Calculated properties

| compound | space group | functional | result |
|---|---|---|---|
| C12H12N4S2 | P-1 | r2SCAN+rVV10 | sulfur 3p occupation number per atom 4.4; centroid of the occupied S 3p PDOS (E_VBM = 0) -1.48 eV |
| Rb3K4LiCl8 | C2/m | r2SCAN+rVV10 | rubidium 4p occupation number per atom 6.0; centroid of the occupied Rb 4p PDOS (E_VBM = 0) -8.09 eV; potassium 3p occupation number per atom 6.0; centroid of the occupied K 3p PDOS (E_VBM = 0) -10.90 eV; chlorine 3p occupation number per atom 5.8; centroid of the occupied Cl 3p PDOS (E_VBM = 0) -0.46 eV |
| TaCo4B2 | Cmmm | r2SCAN | tantalum 5d occupation number per atom 3.9; Ta 5d-band center vs. E_F (occupied states) -3.65 eV; cobalt 3d occupation number per atom 7.8; Co 3d-band center vs. E_F (occupied states) -2.71 eV; boron 2p occupation number per atom 2.8; B 2p-band center vs. E_F (occupied states) -4.68 eV |
| C10H8CuN2O6PV | P-1 | r2SCAN+rVV10 | vanadium 3d occupation number per atom 3.0; centroid of the occupied V 3d PDOS (E_VBM = 0) -3.63 eV; carbon 2p occupation number per atom 2.7; centroid of the occupied C 2p PDOS (E_VBM = 0) -5.23 eV; phosphorus 3p occupation number per atom 1.0; centroid of the occupied P 3p PDOS (E_VBM = 0) -5.97 eV |